First-principles data

Ir(hfac)(CO)2 adsorbed on Ir(111) precovered with 6.2 CH3 per nm², 1.61 nm² cell, hfac: hexafluoroacetylacetonate by rev-vdW-DF2 => net Bader charge on the adsorbate -0.50 e, work function change on adsorption 0.11 eV, highest harmonic wavenumber of the adsorbate 3152 cm-1